Relaxed structures from a DFT study of the reaction O-Ta(NMe2)2(OH)2* + H2O → O-Ta(NMe2)(OH)3* + HNMe2 (co-reactant's ligand exchange; following O-H* + Ta(NMe2)5 → O-Ta(NMe2)4* + HNMe2 and then O-Ta(NMe2)4* + H2O → O-Ta(NMe2)3(OH)* + HNMe2 and then O-Ta(NMe2)3(OH)* + H2O → O-Ta(NMe2)2(OH)2* + HNMe2; the grafted Ta is bonded to one O and one OH of the surface) on α-cristobalite SiO2(101) with 4.9 single silanols per nm²

They can include metastable forms, forms that only their symmetry keeps from distorting, and reference structures, such as a clean host or a free molecule. Many lattices were held, and may come from another functional. Learned potentials proposed many of the starting structures, and made any amorphous part.

A slab (4 C, 31 H, 2 N, 67 O, 32 Si and 1 Ta atoms), relaxed in r2SCAN+rVV10 with the first 40 atoms held:
137
Lattice="12.8567 0 0 -2.0524 12.6918 0 0 0 27.5" pbc="T T F"
H 7.08 2.814 6
H 3.353 5.987 6
H -0.375 9.16 6
H 8.755 12.333 6
H 1.73 0.184 6.474
H 10.859 3.357 6.474
H 7.132 6.53 6.474
H 3.405 9.703 6.474
O 5.86 1.102 7.332
O 2.133 4.275 7.332
O 11.262 7.448 7.332
O 7.535 10.621 7.332
Si 6.589 2.542 7.355
Si 2.862 5.715 7.355
Si -0.866 8.888 7.355
Si 8.264 12.061 7.355
Si 2.254 0.294 7.843
O 9.266 0.518 7.774
Si 11.383 3.467 7.843
O 5.539 3.691 7.774
Si 7.656 6.64 7.843
O 1.812 6.864 7.774
Si 3.929 9.813 7.843
O 10.942 10.037 7.774
O 0 2.816 7.898
O 9.129 5.989 7.898
O 5.402 9.162 7.898
O 1.675 12.335 7.898
Si 5.232 0.017 8.345
O 2.383 1.84 8.29
Si 1.505 3.19 8.345
O 11.512 5.013 8.29
Si 10.634 6.363 8.345
O 7.785 8.186 8.29
Si 6.907 9.536 8.345
O 4.058 11.358 8.29
O 7.806 2.577 8.414
O 4.078 5.75 8.414
O 0.351 8.923 8.414
O 9.48 12.096 8.414
Si 9.11 1.721 8.853
O 10.409 2.679 8.865
Si 5.38 4.894 8.853
O 6.681 5.851 8.865
Si 1.648 8.064 8.85
O 2.952 9.02 8.869
Si 10.775 11.237 8.851
O -0.772 12.187 8.87
O 5.234 0.619 9.838
O 1.544 3.824 9.831
O 10.687 7.021 9.813
O 6.902 10.174 9.832
O 1.443 7.46 10.336
O 10.519 10.665 10.338
O 8.949 1.159 10.359
O 5.205 4.332 10.358
O 9.207 5.352 11.185
Si 9.999 6.763 11.24
Si 4.613 0.445 11.314
O 0.153 2.121 11.255
Si 0.898 3.56 11.282
O 5.431 8.581 11.307
Si 6.256 9.981 11.298
O 1.755 11.736 11.425
O 3.618 1.685 11.602
O -0.154 4.744 11.616
O 8.974 7.964 11.562
O 5.288 11.216 11.661
Si 9.447 1.397 11.884
Si 5.691 4.568 11.886
Si 1.92 7.667 11.867
Si 11.058 10.822 11.856
O -0.331 10.165 11.958
O 10.911 0.771 12.143
O 7.162 3.953 12.14
O 3.393 7.048 12.106
O 9.568 2.97 12.242
O 5.81 6.143 12.245
O 2.051 9.231 12.238
Si 8.712 4.331 12.348
O -1.646 12.376 12.275
O 5.806 0.519 12.395
Si 12.471 1.087 12.389
O 2.042 3.608 12.427
O 11.147 6.754 12.38
Si 4.918 7.481 12.379
O 7.442 9.946 12.401
Si 1.166 10.582 12.399
Si -0.393 5.885 12.742
Si 8.75 9.059 12.735
Si 3.393 2.781 12.78
O 0.878 6.883 12.829
O 10.033 10.041 12.84
Si 5.068 12.352 12.809
O 8.395 0.663 12.856
O 4.645 3.808 12.853
O 8.948 5.048 13.799
O -0.14 1.755 13.858
O 5.036 8.109 13.892
O 1.205 10.984 13.959
H 9.862 5.019 14.122
O 8.419 8.287 14.132
H 0.774 1.717 14.177
O 3.116 2.06 14.202
O -0.758 5.181 14.168
H 8.674 7.355 14.187
H 5.938 8.3 14.191
O 4.849 11.708 14.247
H -0.371 4.313 14.335
H 1.683 11.772 14.384
H 3.764 1.394 14.528
H 3.84 9.274 14.807
H 2.451 10.023 14.773
O 3.232 9.826 15.341
O 2.503 12.673 15.329
H 7.12 11.582 15.679
H 7.411 9.833 15.762
H 3.98 0.125 16.09
H 7.103 1.477 16.144
Ta 4.245 11.711 16.118
C 7.043 10.702 16.321
O 7.163 0.641 16.617
N 5.671 10.501 16.773
H 1.331 10.621 16.804
H 5.843 8.414 17.03
H 7.708 10.851 17.184
C 5.542 9.313 17.589
N 3.077 11.371 17.71
C 1.746 10.813 17.795
H 4.507 9.185 17.908
H 1.747 9.859 18.344
H 1.064 11.491 18.332
H 6.187 9.374 18.478
C 3.605 11.695 19.027
H 4.615 12.103 18.955
H 2.974 12.442 19.53
H 3.64 10.801 19.668

A slab (4 C, 31 H, 2 N, 67 O, 32 Si and 1 Ta atoms), relaxed in r2SCAN+rVV10 with the first 40 atoms held:
137
Lattice="12.8567 0 0 -2.0524 12.6918 0 0 0 27.5" pbc="T T F"
H 7.08 2.814 6
H 3.353 5.987 6
H -0.375 9.16 6
H 8.755 12.333 6
H 1.73 0.184 6.474
H 10.859 3.357 6.474
H 7.132 6.53 6.474
H 3.405 9.703 6.474
O 5.86 1.102 7.332
O 2.133 4.275 7.332
O 11.262 7.448 7.332
O 7.535 10.621 7.332
Si 6.589 2.542 7.355
Si 2.862 5.715 7.355
Si -0.866 8.888 7.355
Si 8.264 12.061 7.355
Si 2.254 0.294 7.843
O 9.266 0.518 7.774
Si 11.383 3.467 7.843
O 5.539 3.691 7.774
Si 7.656 6.64 7.843
O 1.812 6.864 7.774
Si 3.929 9.813 7.843
O 10.942 10.037 7.774
O 0 2.816 7.898
O 9.129 5.989 7.898
O 5.402 9.162 7.898
O 1.675 12.335 7.898
Si 5.232 0.017 8.345
O 2.383 1.84 8.29
Si 1.505 3.19 8.345
O 11.512 5.013 8.29
Si 10.634 6.363 8.345
O 7.785 8.186 8.29
Si 6.907 9.536 8.345
O 4.058 11.358 8.29
O 7.806 2.577 8.414
O 4.078 5.75 8.414
O 0.351 8.923 8.414
O 9.48 12.096 8.414
Si 1.645 8.063 8.849
Si 10.775 11.238 8.847
Si 9.11 1.722 8.851
O 10.411 2.678 8.865
Si 5.379 4.895 8.855
O 6.682 5.849 8.864
O 2.952 9.017 8.869
O -0.772 12.187 8.87
O 5.238 0.613 9.842
O 1.564 3.826 9.829
O 10.69 7.025 9.811
O 6.916 10.141 9.848
O 1.397 7.468 10.328
O 10.52 10.666 10.333
O 8.952 1.161 10.357
O 5.204 4.337 10.362
O 0.187 2.101 11.228
O 9.229 5.346 11.18
Si 10.021 6.756 11.244
Si 4.648 0.412 11.326
Si 0.924 3.543 11.278
Si 6.294 9.943 11.327
O 5.447 8.564 11.359
O 1.83 11.683 11.446
O 3.629 1.625 11.642
O -0.137 4.712 11.623
O 8.997 7.95 11.589
O 5.346 11.205 11.671
Si 1.929 7.627 11.845
Si 11.091 10.817 11.838
Si 9.481 1.401 11.871
Si 5.705 4.562 11.889
O -0.301 10.146 11.902
O 3.4 6.985 11.977
O 10.944 0.762 12.108
O 7.18 3.939 12.112
O 9.6 2.972 12.235
Si 8.725 4.325 12.338
O 5.815 6.125 12.284
O 2.069 9.182 12.268
O -1.602 12.37 12.26
O 5.854 0.509 12.393
Si 12.502 1.073 12.362
O 2.065 3.57 12.428
O 11.18 6.736 12.372
Si 4.892 7.45 12.405
O 7.482 9.916 12.432
Si 1.187 10.537 12.394
Si -0.372 5.858 12.744
Si 3.418 2.754 12.787
O 0.911 6.839 12.832
Si 8.809 9.049 12.766
O 10.073 10.058 12.84
Si 5.126 12.354 12.799
O 8.448 0.667 12.863
O 4.672 3.77 12.851
O -0.13 1.748 13.834
O 8.934 5.04 13.793
O 4.974 7.997 13.923
O 1.12 10.957 13.95
H 9.849 5.054 14.116
H 0.777 1.705 14.169
O 3.133 2.058 14.231
O -0.74 5.153 14.171
H 8.554 7.338 14.167
O 8.639 8.301 14.197
O 4.916 11.73 14.246
H -0.395 4.263 14.309
H 4.256 8.55 14.322
H 1.674 11.642 14.39
H 3.8 1.448 14.587
H 2.504 9.753 14.858
H 5.986 9.466 15.063
O 3.369 9.65 15.292
H 7.386 11.34 15.279
O 2.593 12.434 15.565
N 6.03 9.895 15.993
H 8.15 9.882 15.955
Ta 4.197 11.302 16.022
C 7.331 10.596 16.075
H 8.008 0.526 16.308
H 1.978 12.515 16.303
H 6.818 8.095 16.792
H 5.043 8.236 16.833
O 5.334 12.661 16.782
C 5.98 8.779 16.958
H 7.405 11.096 17.041
H 2.616 9.043 17.386
N 3.646 10.812 17.893
H 6.032 9.182 17.971
C 2.857 9.641 18.262
H 1.922 9.945 18.755
H 4.567 12.437 18.87
H 3.41 9.018 18.98
C 3.989 11.547 19.106
H 3.077 11.839 19.645
H 4.573 10.912 19.788

A slab (4 C, 31 H, 2 N, 67 O, 32 Si and 1 Ta atoms), relaxed in r2SCAN+rVV10 with the first 40 atoms held:
137
Lattice="12.8567 0 0 -2.0524 12.6918 0 0 0 27.5" pbc="T T F"
H 7.08 2.814 6
H 3.353 5.987 6
H -0.375 9.16 6
H 8.755 12.333 6
H 1.73 0.184 6.474
H 10.859 3.357 6.474
H 7.132 6.53 6.474
H 3.405 9.703 6.474
O 5.86 1.102 7.332
O 2.133 4.275 7.332
O 11.262 7.448 7.332
O 7.535 10.621 7.332
Si 6.589 2.542 7.355
Si 2.862 5.715 7.355
Si -0.866 8.888 7.355
Si 8.264 12.061 7.355
Si 2.254 0.294 7.843
O 9.266 0.518 7.774
Si 11.383 3.467 7.843
O 5.539 3.691 7.774
Si 7.656 6.64 7.843
O 1.812 6.864 7.774
Si 3.929 9.813 7.843
O 10.942 10.037 7.774
O 0 2.816 7.898
O 9.129 5.989 7.898
O 5.402 9.162 7.898
O 1.675 12.335 7.898
Si 5.232 0.017 8.345
O 2.383 1.84 8.29
Si 1.505 3.19 8.345
O 11.512 5.013 8.29
Si 10.634 6.363 8.345
O 7.785 8.186 8.29
Si 6.907 9.536 8.345
O 4.058 11.358 8.29
O 7.806 2.577 8.414
O 4.078 5.75 8.414
O 0.351 8.923 8.414
O 9.48 12.096 8.414
Si 9.098 1.718 8.849
Si 5.378 4.89 8.849
Si 1.654 8.069 8.847
O 10.41 2.666 8.867
O 6.681 5.847 8.865
O 2.954 9.023 8.868
Si 10.781 11.24 8.852
O -0.773 12.195 8.868
O 5.232 0.683 9.808
O 1.567 3.804 9.841
O 10.661 6.984 9.84
O 6.938 10.168 9.824
O 8.84 1.147 10.335
O 5.175 4.297 10.333
O 1.469 7.502 10.352
O 10.608 10.664 10.355
Si 4.662 0.441 11.291
O 0.122 2.159 11.276
Si 0.942 3.555 11.304
O 9.273 5.303 11.298
Si 10.036 6.728 11.306
O 5.54 8.513 11.31
Si 6.317 9.933 11.294
O 1.876 11.682 11.315
O -0.07 4.773 11.634
O 5.299 11.142 11.613
O 3.607 1.597 11.681
O 9.034 7.933 11.682
Si 9.414 1.31 11.837
Si 5.727 4.495 11.842
O 10.887 0.652 11.887
Si 2.017 7.675 11.861
Si -1.737 10.851 11.878
O 7.184 3.818 12.002
O 3.482 7.047 12.067
O -0.24 10.273 12.076
O 5.884 6.06 12.202
O 5.89 0.525 12.324
Si 12.378 1.076 12.316
O 9.586 2.866 12.254
O 2.128 9.234 12.303
O -1.652 12.413 12.305
Si 8.701 4.222 12.368
O 11.22 6.706 12.418
Si 5.032 7.417 12.396
O 7.522 9.965 12.369
Si 1.302 10.625 12.39
O 2.078 3.546 12.457
Si 3.435 2.736 12.83
O 4.693 3.753 12.834
Si -0.281 5.905 12.768
O 0.981 6.914 12.848
Si 8.814 9.093 12.803
Si 5.08 12.267 12.764
O 8.445 0.529 12.863
O 10.126 10.045 12.859
O 12.482 1.625 13.846
O 8.735 4.816 13.874
O 5.295 7.941 13.9
O 1.543 11.187 13.908
H 12.188 2.52 14.048
O -0.507 5.187 14.217
H 9.529 5.252 14.199
O 4.72 11.582 14.154
O 3.249 2.09 14.301
O 8.591 8.473 14.28
H 2.627 9.132 14.346
H 0.778 11.728 14.331
H 4.617 8.478 14.374
H 7.693 8.165 14.462
H -1.157 12.617 14.608
H 3.989 1.546 14.712
H 2.122 0.823 14.796
H 0.215 5.242 14.848
O -0.272 12.613 14.993
O 3.25 9.345 15.053
H 5.879 1.011 15.188
O 5.069 0.542 15.419
H 6.319 10.668 15.499
Ta 3.364 11.238 15.575
H 1.267 9.245 16.446
C 6.178 10.736 16.575
H -0.083 10.388 16.679
N 4.788 11.046 16.911
N 1.838 11.236 16.857
H 6.465 9.779 17.031
C 0.925 10.109 17.015
H 6.851 11.509 16.971
H 0.362 12.64 17.396
H 4.089 0.521 17.551
C 1.382 12.352 17.674
H 0.854 9.82 18.073
C 4.631 11.085 18.357
H 3.606 11.321 18.632
H 1.371 12.059 18.734
H 4.897 10.114 18.799
H 5.3 11.839 18.794

A slab (4 C, 31 H, 2 N, 67 O, 32 Si and 1 Ta atoms), relaxed in r2SCAN+rVV10 with the first 40 atoms held:
137
Lattice="12.8567 0 0 -2.0524 12.6918 0 0 0 27.5" pbc="T T F"
H 7.08 2.814 6
H 3.353 5.987 6
H -0.375 9.16 6
H 8.755 12.333 6
H 1.73 0.184 6.474
H 10.859 3.357 6.474
H 7.132 6.53 6.474
H 3.405 9.703 6.474
O 5.86 1.102 7.332
O 2.133 4.275 7.332
O 11.262 7.448 7.332
O 7.535 10.621 7.332
Si 6.589 2.542 7.355
Si 2.862 5.715 7.355
Si -0.866 8.888 7.355
Si 8.264 12.061 7.355
Si 2.254 0.294 7.843
O 9.266 0.518 7.774
Si 11.383 3.467 7.843
O 5.539 3.691 7.774
Si 7.656 6.64 7.843
O 1.812 6.864 7.774
Si 3.929 9.813 7.843
O 10.942 10.037 7.774
O 0 2.816 7.898
O 9.129 5.989 7.898
O 5.402 9.162 7.898
O 1.675 12.335 7.898
Si 5.232 0.017 8.345
O 2.383 1.84 8.29
Si 1.505 3.19 8.345
O 11.512 5.013 8.29
Si 10.634 6.363 8.345
O 7.785 8.186 8.29
Si 6.907 9.536 8.345
O 4.058 11.358 8.29
O 7.806 2.577 8.414
O 4.078 5.75 8.414
O 0.351 8.923 8.414
O 9.48 12.096 8.414
Si 1.653 8.068 8.846
Si 10.777 11.236 8.837
Si 9.109 1.716 8.862
O 10.408 2.678 8.863
Si 5.378 4.891 8.857
O 6.68 5.847 8.865
O 2.953 9.025 8.868
O -0.775 12.191 8.869
O 5.227 0.701 9.798
O 1.534 3.841 9.822
O 10.638 7.012 9.827
O 6.916 10.176 9.824
O 1.462 7.504 10.349
O 10.571 10.586 10.302
O 8.982 1.128 10.366
O 5.183 4.317 10.355
Si 4.641 0.515 11.281
O 0.077 2.275 11.334
Si 0.896 3.669 11.287
O 9.225 5.409 11.333
Si 10.008 6.822 11.301
Si 6.299 9.996 11.305
O 1.859 11.756 11.347
O 5.52 8.579 11.366
O 3.585 1.687 11.622
O -0.089 4.905 11.604
O 5.293 11.221 11.613
O 9.024 8.054 11.654
Si -1.724 10.872 11.783
Si 9.464 1.371 11.902
Si 5.704 4.538 11.878
Si 2 7.716 11.857
O -0.249 10.245 11.989
O -1.579 12.457 12.018
O 7.169 3.896 12.077
O 3.458 7.081 12.075
O 10.939 0.765 12.201
O 9.575 2.951 12.212
O 5.844 6.106 12.23
O 2.142 9.288 12.246
O 5.876 0.626 12.303
Si 1.272 10.645 12.35
Si 12.502 1.108 12.364
O 2.061 3.685 12.406
Si 8.699 4.298 12.397
O 11.206 6.863 12.392
Si 4.997 7.466 12.428
O 7.513 10.061 12.375
Si 3.371 2.804 12.787
Si -0.332 6.016 12.759
Si 8.819 9.202 12.787
Si 5.055 12.354 12.756
O 8.426 0.604 12.876
O 4.664 3.775 12.863
O 0.952 7.001 12.862
O 10.128 10.177 12.851
O 0.026 1.508 13.906
O 8.81 4.867 13.909
O 5.235 7.973 13.942
O 1.406 11.181 13.896
H 0.951 1.784 14.056
O 4.624 11.678 14.136
O 2.98 2.106 14.193
O -0.673 5.331 14.194
H 9.69 5.06 14.253
O 8.661 8.603 14.28
H 4.563 8.524 14.402
H 2.53 9.151 14.447
H 0.536 11.368 14.355
H 7.816 8.187 14.489
H 3.639 1.499 14.639
H -0.043 4.713 14.574
H -1.653 10.891 14.656
H -1.426 12.41 14.727
O -1.013 11.557 14.947
H 5.613 1.098 14.955
O 3.186 9.427 15.098
O 4.865 0.598 15.301
H 6.132 10.549 15.529
Ta 3.262 11.339 15.553
C 6.03 10.779 16.587
H 6.752 11.566 16.843
N 4.669 11.204 16.911
N 1.753 11.395 16.859
H 3.418 0.763 16.986
H 1.799 9.286 17.075
H 6.287 9.883 17.169
H 0.185 10.027 17.223
H -0.068 12.405 17.165
C 1.254 10.152 17.449
C 1 12.516 17.395
C 4.536 11.436 18.34
H 1.359 10.184 18.543
H 1.096 12.548 18.49
H 3.532 11.779 18.582
H 5.255 12.198 18.671
H 4.745 10.517 18.905

A slab (4 C, 31 H, 2 N, 67 O, 32 Si and 1 Ta atoms), relaxed in r2SCAN+rVV10 with the first 40 atoms held:
137
Lattice="12.8567 0 0 -2.0524 12.6918 0 0 0 27.5" pbc="T T F"
H 7.08 2.814 6
H 3.353 5.987 6
H -0.375 9.16 6
H 8.755 12.333 6
H 1.73 0.184 6.474
H 10.859 3.357 6.474
H 7.132 6.53 6.474
H 3.405 9.703 6.474
O 5.86 1.102 7.332
O 2.133 4.275 7.332
O 11.262 7.448 7.332
O 7.535 10.621 7.332
Si 6.589 2.542 7.355
Si 2.862 5.715 7.355
Si -0.866 8.888 7.355
Si 8.264 12.061 7.355
Si 2.254 0.294 7.843
O 9.266 0.518 7.774
Si 11.383 3.467 7.843
O 5.539 3.691 7.774
Si 7.656 6.64 7.843
O 1.812 6.864 7.774
Si 3.929 9.813 7.843
O 10.942 10.037 7.774
O 0 2.816 7.898
O 9.129 5.989 7.898
O 5.402 9.162 7.898
O 1.675 12.335 7.898
Si 5.232 0.017 8.345
O 2.383 1.84 8.29
Si 1.505 3.19 8.345
O 11.512 5.013 8.29
Si 10.634 6.363 8.345
O 7.785 8.186 8.29
Si 6.907 9.536 8.345
O 4.058 11.358 8.29
O 7.806 2.577 8.414
O 4.078 5.75 8.414
O 0.351 8.923 8.414
O 9.48 12.096 8.414
Si 9.109 1.721 8.85
O 10.409 2.678 8.864
Si 5.38 4.894 8.853
O 6.68 5.851 8.864
Si 1.649 8.064 8.851
O 2.952 9.02 8.869
Si 10.775 11.238 8.851
O -0.772 12.186 8.869
O 5.234 0.622 9.836
O 1.555 3.825 9.83
O 10.671 7.019 9.817
O 6.904 10.176 9.829
O 8.941 1.151 10.35
O 1.448 7.462 10.338
O 10.521 10.665 10.338
O 5.211 4.331 10.359
O 0.167 2.114 11.239
O 9.212 5.346 11.206
Si 4.628 0.44 11.317
Si 0.908 3.553 11.279
Si 10 6.759 11.253
O 5.453 8.568 11.304
Si 6.261 9.977 11.294
O 1.784 11.723 11.431
O 3.621 1.668 11.615
O -0.145 4.736 11.611
O 8.978 7.956 11.6
O 5.277 11.2 11.653
Si 9.455 1.378 11.87
Si 5.701 4.56 11.888
Si 1.929 7.66 11.87
O -0.32 10.161 11.942
Si 11.069 10.821 11.853
O 10.925 0.754 12.098
O 7.169 3.94 12.145
O 3.404 7.043 12.104
O 9.575 2.949 12.234
O 5.817 6.133 12.252
O 2.057 9.221 12.253
O -1.628 12.375 12.272
O 5.829 0.529 12.387
Si 12.476 1.08 12.369
O 2.048 3.594 12.43
Si 8.721 4.311 12.359
O 11.162 6.749 12.38
Si 4.929 7.475 12.378
O 7.45 9.961 12.392
Si 1.175 10.575 12.398
Si -0.383 5.874 12.74
O 8.42 0.629 12.843
Si 3.4 2.772 12.783
O 0.891 6.867 12.83
Si 8.752 9.076 12.752
O 10.046 10.045 12.841
Si 5.079 12.338 12.803
O 4.651 3.799 12.852
O -0.164 1.761 13.838
O 8.959 5.002 13.821
O 5.048 8.112 13.888
O 1.178 10.992 13.956
H 9.876 4.985 14.135
H 5.948 8.365 14.146
H 0.734 1.698 14.191
O 3.13 2.061 14.216
O -0.748 5.161 14.162
O 8.394 8.346 14.164
O 4.835 11.703 14.237
H -0.379 4.283 14.316
H 8.689 7.433 14.27
H 1.712 11.738 14.365
H 3.791 1.42 14.549
H 3.743 9.23 14.829
H 6.631 1.738 14.885
H 2.369 9.985 14.881
H 8.31 2.021 15.38
O 3.172 9.774 15.408
O 2.555 12.603 15.383
C 7.291 1.844 15.748
H 3.969 -0.001 16.102
Ta 4.267 11.686 16.129
H 6.973 2.735 16.309
N 7.234 0.666 16.596
H 5.614 9.404 16.685
O 5.502 10.355 16.7
H 9.065 0.998 17.587
C 8.005 0.822 17.816
N 3.256 11.566 17.879
H 4.847 0.922 17.974
H 3.571 9.515 18.201
H 1.396 12.538 18.255
H 7.64 1.681 18.398
H 5.878 12.618 18.433
C 2.483 12.665 18.419
H 1.907 10.046 18.49
C 2.966 10.334 18.588
H 4.673 0.051 19.507
H 3.178 10.446 19.662

A slab (4 C, 31 H, 2 N, 67 O, 32 Si and 1 Ta atoms), relaxed in r2SCAN+rVV10 with the first 40 atoms held:
137
Lattice="12.8567 0 0 -2.0524 12.6918 0 0 0 27.5" pbc="T T F"
H 7.08 2.814 6
H 3.353 5.987 6
H -0.375 9.16 6
H 8.755 12.333 6
H 1.73 0.184 6.474
H 10.859 3.357 6.474
H 7.132 6.53 6.474
H 3.405 9.703 6.474
O 5.86 1.102 7.332
O 2.133 4.275 7.332
O 11.262 7.448 7.332
O 7.535 10.621 7.332
Si 6.589 2.542 7.355
Si 2.862 5.715 7.355
Si -0.866 8.888 7.355
Si 8.264 12.061 7.355
Si 2.254 0.294 7.843
O 9.266 0.518 7.774
Si 11.383 3.467 7.843
O 5.539 3.691 7.774
Si 7.656 6.64 7.843
O 1.812 6.864 7.774
Si 3.929 9.813 7.843
O 10.942 10.037 7.774
O 0 2.816 7.898
O 9.129 5.989 7.898
O 5.402 9.162 7.898
O 1.675 12.335 7.898
Si 5.232 0.017 8.345
O 2.383 1.84 8.29
Si 1.505 3.19 8.345
O 11.512 5.013 8.29
Si 10.634 6.363 8.345
O 7.785 8.186 8.29
Si 6.907 9.536 8.345
O 4.058 11.358 8.29
O 7.806 2.577 8.414
O 4.078 5.75 8.414
O 0.351 8.923 8.414
O 9.48 12.096 8.414
Si 5.38 4.892 8.847
Si 10.78 11.239 8.85
Si 9.101 1.717 8.852
O 10.409 2.669 8.866
O 6.68 5.851 8.866
Si 1.652 8.068 8.85
O 2.954 9.023 8.869
O -0.773 12.194 8.868
O 5.235 0.679 9.81
O 1.56 3.806 9.841
O 10.644 7.007 9.828
O 6.928 10.17 9.824
O 8.87 1.135 10.339
O 5.197 4.296 10.335
O 10.606 10.647 10.344
O 1.461 7.512 10.359
Si 4.644 0.462 11.285
O 0.07 2.208 11.289
Si 0.914 3.586 11.3
O 9.272 5.356 11.32
Si 10.027 6.787 11.304
O 5.49 8.56 11.324
Si 6.294 9.965 11.292
O 1.85 11.708 11.334
O 3.596 1.636 11.643
O -0.067 4.828 11.618
O 5.287 11.192 11.594
O 9.015 7.992 11.667
Si 9.427 1.331 11.847
Si 5.735 4.529 11.845
Si 1.987 7.683 11.878
Si -1.745 10.878 11.863
O 10.892 0.666 11.968
O 7.193 3.876 12.058
O 3.455 7.06 12.085
O -0.26 10.268 12.085
O 9.589 2.896 12.214
O 5.869 6.099 12.181
O -1.608 12.448 12.213
O 5.859 0.559 12.334
Si 12.4 1.094 12.34
O 2.111 9.249 12.312
Si 8.728 4.256 12.385
O 11.232 6.82 12.385
Si 5.003 7.443 12.397
O 7.486 9.999 12.38
Si 1.276 10.63 12.387
O 2.059 3.57 12.45
Si 5.065 12.311 12.747
Si 3.427 2.775 12.789
O 4.684 3.786 12.825
Si -0.327 5.94 12.766
Si 8.798 9.145 12.797
O 8.423 0.575 12.867
O 0.953 6.934 12.872
O 10.092 10.119 12.854
O 12.535 1.705 13.842
O 8.833 4.825 13.898
O 5.275 7.944 13.91
O 1.516 11.202 13.917
O 4.69 11.602 14.131
H 9.708 5.065 14.225
O -0.669 5.221 14.185
O 3.262 2.093 14.258
H -0.322 4.333 14.324
O 8.598 8.528 14.279
H 0.774 11.741 14.316
H 0.161 1.119 14.45
H 7.732 8.135 14.448
H 4.592 8.471 14.38
H 2.55 9.093 14.407
H 2.204 0.924 14.737
H 4.016 1.564 14.65
O 1.707 0.101 14.998
O 3.214 9.341 15.063
H 5.835 1.025 15.365
H 6.357 10.7 15.387
O 5.019 0.518 15.458
Ta 3.384 11.228 15.557
H 1.856 0.014 15.948
C 6.24 10.748 16.466
N 4.852 11.023 16.843
H 1.755 9.079 16.877
H 6.558 9.79 16.898
N 1.92 11.186 16.946
H 6.904 11.53 16.86
H 3.717 0.552 17.297
H 0.248 9.933 17.285
C 1.34 9.929 17.416
H 0.254 12.218 17.746
C 1.357 12.283 17.71
C 4.735 11.003 18.293
H 1.538 9.791 18.489
H 3.715 11.212 18.608
H 5.032 10.021 18.689
H 5.404 11.752 18.74
H 1.676 12.241 18.763

A slab (2 C, 24 H, 1 N, 67 O, 32 Si and 1 Ta atoms), relaxed in r2SCAN+rVV10 with the first 40 atoms held:
127
Lattice="12.8567 0 0 -2.0524 12.6918 0 0 0 27.5" pbc="T T F"
H 7.08 2.814 6
H 3.353 5.987 6
H -0.375 9.16 6
H 8.755 12.333 6
H 1.73 0.184 6.474
H 10.859 3.357 6.474
H 7.132 6.53 6.474
H 3.405 9.703 6.474
O 5.86 1.102 7.332
O 2.133 4.275 7.332
O 11.262 7.448 7.332
O 7.535 10.621 7.332
Si 6.589 2.542 7.355
Si 2.862 5.715 7.355
Si -0.866 8.888 7.355
Si 8.264 12.061 7.355
Si 2.254 0.294 7.843
O 9.266 0.518 7.774
Si 11.383 3.467 7.843
O 5.539 3.691 7.774
Si 7.656 6.64 7.843
O 1.812 6.864 7.774
Si 3.929 9.813 7.843
O 10.942 10.037 7.774
O 0 2.816 7.898
O 9.129 5.989 7.898
O 5.402 9.162 7.898
O 1.675 12.335 7.898
Si 5.232 0.017 8.345
O 2.383 1.84 8.29
Si 1.505 3.19 8.345
O 11.512 5.013 8.29
Si 10.634 6.363 8.345
O 7.785 8.186 8.29
Si 6.907 9.536 8.345
O 4.058 11.358 8.29
O 7.806 2.577 8.414
O 4.078 5.75 8.414
O 0.351 8.923 8.414
O 9.48 12.096 8.414
Si 10.78 11.241 8.849
Si 9.106 1.718 8.855
O 10.408 2.675 8.865
Si 5.376 4.889 8.855
O 6.679 5.846 8.866
Si 1.651 8.067 8.85
O 2.953 9.023 8.869
O -0.77 12.192 8.867
O 5.252 0.686 9.806
O 1.554 3.834 9.823
O 10.637 6.998 9.831
O 6.911 10.161 9.831
O 5.17 4.298 10.344
O 8.933 1.129 10.35
O 1.448 7.509 10.356
O 10.587 10.678 10.352
O 0.114 2.147 11.214
Si 4.636 0.434 11.264
Si 0.893 3.568 11.264
O 9.221 5.352 11.304
Si 10.006 6.769 11.3
O 5.517 8.504 11.327
Si 6.293 9.925 11.302
O 1.852 11.67 11.261
O 3.567 1.582 11.631
O -0.128 4.77 11.604
O 5.267 11.133 11.634
O 9.009 7.984 11.665
Si 9.44 1.346 11.876
Si 5.685 4.485 11.871
Si 1.962 7.655 11.881
Si -1.751 10.878 11.87
O -0.264 10.261 12.046
O 10.915 0.729 12.107
O 7.153 3.847 12.059
O 3.435 7.045 12.075
O 9.557 2.913 12.237
O 5.813 6.046 12.25
O 5.836 0.509 12.335
O 2.08 9.218 12.333
Si 1.276 10.609 12.332
O -1.599 12.439 12.273
Si 12.455 1.119 12.361
O 2.039 3.565 12.406
Si 8.678 4.265 12.384
O 11.205 6.776 12.387
Si 4.979 7.418 12.415
O 7.49 9.985 12.383
O 8.411 0.56 12.848
Si 3.363 2.714 12.785
O 4.651 3.692 12.84
Si -0.356 5.886 12.758
O 0.928 6.877 12.849
Si 8.801 9.13 12.802
Si 5.063 12.288 12.751
O 10.096 10.103 12.854
O -0.189 1.82 13.821
O 1.54 11.244 13.843
O 8.764 4.86 13.888
O 5.23 7.96 13.913
H 1.128 12.105 14.011
H 0.718 1.809 14.16
O 3.023 1.999 14.201
H 9.63 5.11 14.231
O -0.678 5.165 14.177
O 4.701 11.635 14.174
H -0.431 4.236 14.267
O 8.609 8.512 14.283
H 4.542 8.491 14.376
H 7.753 8.104 14.462
H 3.735 1.518 14.705
H 2.466 9.048 14.679
H 5.66 1.035 14.891
O 3.25 9.388 15.122
O 4.954 0.556 15.341
H 6.268 10.551 15.65
Ta 3.397 11.284 15.579
C 6.124 10.784 16.704
O 1.873 11.342 16.726
N 4.744 11.184 16.973
H 6.815 11.592 16.978
H 1.335 12.099 16.967
H 6.379 9.898 17.298
C 4.535 11.457 18.388
H 3.494 11.708 18.582
H 5.171 12.291 18.712
H 4.802 10.577 18.986
